{"compound": "vacuum-separated HfO2 (001) slab containing 6 cation planes and constructed from the non-centrosymmetric orthorhombic structure (space group Pca2_1)", "system": "polar axis c, each side gains 4 H2O for every 26 Å² cell, face names follow the film's polarization when cut", "method": "r²SCAN+rVV10", "remark": "not checked against measurements; the film left that phase as it relaxed, and what it became depends on the search", "spacing between cation layers 1 and 2 (counted from the polarization's positive face) [Å]": 2.771, "spacing between cation layers 2 and 3 (counted from the polarization's positive face) [Å]": 2.328, "spacing between cation layers 3 and 4 (counted from the polarization's positive face) [Å]": 2.808, "spacing between cation layers 4 and 5 (counted from the polarization's positive face) [Å]": 2.328, "spacing between cation layers 5 and 6 (counted from the polarization's positive face) [Å]": 2.768}